Crystal; Symmetry; System; Theory; Remark; Result
(110)-oriented Mn2Ti3Hf surface; P4/mmm; 8.5 Å thick; DFT-r2SCAN; -; computed E_gap 0.0 eV
Pb3SnS4; Pmn21; neutral S vacancy (site 1 of 3), 32-atom cell; DFT-HSE06; -; "mean outward relaxation of the nearest neighbours around the defect -0.110 angstrom; greatest distance moved by any host atom 0.409 angstrom"
(101)-oriented Sn2CeMg surface; I-42m; 13.5 Å thick; MACE-MPA-0 (machine-learned potential); -; specific surface energy 0.8 J/m^2
V2GeO6; C2/m; (100) surface, 13.8 Å film; DFT-r2SCAN; -; specific surface energy 0.5 J/m^2
sodium hexachlorozirconate; R-3; sheet, 4 ML; rVV10; doubtful; electron effective mass m* 2.44 m0
α-zinc phosphide; P4_2/nmc; Ir atom occupying a Zn lattice site (site 1 of 3), 1 in every 24 substituted; SCAN+rVV10; doubtful: it includes the strain energy of another functional's geometry; energy of substitution 1.3 eV
(100)-oriented Hg2CdSe2Te surface; Cmc2_1; 6.6 Å thick; r²SCAN+D3(BJ)-ATM; doubtful: it includes the strain energy of another functional's geometry; specific surface energy 0.2 J/m^2
Zn2Cu4SiGeS8; C2; -; DFT-HSE06; -; computed E_gap 2.1 eV